First-principles data

SrZnGa [P-6m2]; r²SCAN; incompressibility: 39 GPa
MnIn<sub>2</sub>SnO<sub>6</sub> [R3]; HSE06; calculated band-gap energy: 1.7 eV